DFT results

crystal & system & functional & remark & migration barrier at +1% strain under uniaxial stress along [100] in the most favourable orientation [eV] \\
\hline
rhombohedral lanthanum aluminium oxide & silver hopping between interstitial positions, path: the lowest for long-range travel, charge +2 & r2SCAN & rough, as the host's stress is far from linear; the supercell may bias an open shell's anisotropy; depends on the cell's size; it may have changed its form; not checked against measurements & 1.930 \\